Calculated properties

α-Ga2O3 (R-3c) with Ta on 3.12% of the Ga sites (1.3×10²¹ cm⁻³), periodic array of neutral dopants, at the undoped r2SCAN lattice, site symmetry 1, no spin-orbit coupling | r2SCAN meta-GGA (remark: not checked against measurements; another form is close in energy, and other methods may prefer it) | average energy of the third-lowest majority-spin Ta-d-derived state in the conduction band, referenced to the valence band maximum: 5.01 eV | bottom of the third-lowest majority-spin Ta d level in the conduction band (above the valence band edge): 4.93 eV | top of the third-lowest majority-spin Ta d level in the conduction band (above the valence band edge): 5.08 eV | third-lowest majority-spin Ta-d level occupancy in the conduction band: 0.0 % | share on Ta of the third-lowest majority-spin Ta d level in the conduction band: 72 %